r²SCAN+rVV10 gives one N atom on free-standing monolayer H-phase MoS2 with a single S → O substitution in the upper S layer (where it lands from above) a harmonic wavenumber of the guest with the sheet held still (highest mode) of 840 cm-1, a harmonic wavenumber of the guest with the sheet held still (2nd highest mode) of 196 cm-1 and a harmonic wavenumber of the guest with the sheet held still (3rd highest mode) of 142 cm-1. r²SCAN+rVV10 predicts that one CH4 molecule on suspended monolayer h-BN containing an 16-atom pore of four rings fused as in pyrene, edged by 10 atoms each terminated with one H (the relaxed defect's two sides differ, and one is called the upper, at the transition state for passing through) (remark: the top lies outside the opening, and another way may avoid it) has a harmonic wavenumber of the guest with the sheet held still (7th highest mode) of 1317 cm-1, a harmonic wavenumber of the guest with the sheet held still (8th highest mode) of 1312 cm-1, a harmonic wavenumber of the guest with the sheet held still (9th highest mode) of 1302 cm-1 and an imaginary wavenumber along the path with the sheet held still of 138 cm-1. r²SCAN+rVV10 gives the Cl-graphene system (single atom, defect-free sheet, no substrate) (at the transition state for passing through) (remark: bonds of the sheet break open; within the noise) a harmonic wavenumber of the guest with the sheet held still (3rd highest mode, negative if imaginary) of -78 cm-1. r²SCAN+rVV10 predicts that one F atom on free-standing graphene with a divacancy whose 4 rim atoms each carry one H (at the transition state for passing through) (remark: the highest hop lies on one face, not in the crossing; within the noise) has a harmonic wavenumber of the guest with the sheet held still (3rd highest mode) of 66 cm-1. r²SCAN+rVV10 gives one Se atom on free-standing monolayer h-BN with a single B vacancy whose 3 rim atoms are replaced by O (where it lands) a harmonic wavenumber of the guest with the sheet held still (highest mode) of 206 cm-1. r²SCAN+rVV10 gives one Br atom on suspended graphene with a hexavacancy whose 6 rim carbons are each passivated by one H (at the transition state for passing through) a harmonic wavenumber of the guest with the sheet held still (highest mode) of 179 cm-1 and a harmonic wavenumber of the guest with the sheet held still (2nd highest mode) of 171 cm-1. r²SCAN+rVV10 predicts that one H2O molecule on suspended monolayer 1H-MoS2 with a single-ring hole, three Mo and three S columns in top view removed (at the transition state for passing through) (remark: the gas bonds to the opening on its way, and may stay there; the molecule can also react with the sheet) has a harmonic wavenumber of the guest with the sheet held still (highest mode) of 3646 cm-1, a harmonic wavenumber of the guest with the sheet held still (2nd highest mode) of 3529 cm-1, a harmonic wavenumber of the guest with the sheet held still (3rd highest mode) of 1481 cm-1, a harmonic wavenumber of the guest with the sheet held still (4th highest mode) of 645 cm-1, a harmonic wavenumber of the guest with the sheet held still (5th highest mode) of 396 cm-1 and a harmonic wavenumber of the guest with the sheet held still (6th highest mode) of 353 cm-1. r²SCAN+rVV10 predicts that one Cl atom on free-standing monolayer 1H-WSe2 with a double Se vacancy spanning both faces at minimum separation (where it lands) has a harmonic wavenumber of the guest with the sheet held still (highest mode) of 283 cm-1, a harmonic wavenumber of the guest with the sheet held still (2nd highest mode) of 275 cm-1 and a harmonic wavenumber of the guest with the sheet held still (3rd highest mode) of 274 cm-1. r²SCAN+rVV10 gives one Cl atom on free-standing monolayer h-BN with a single B vacancy whose 3 rim atoms are replaced by O (where it lands) (remark: within the noise) a harmonic wavenumber of the guest with the sheet held still (2nd highest mode) of 56 cm-1 and a harmonic wavenumber of the guest with the sheet held still (3rd highest mode) of 45 cm-1.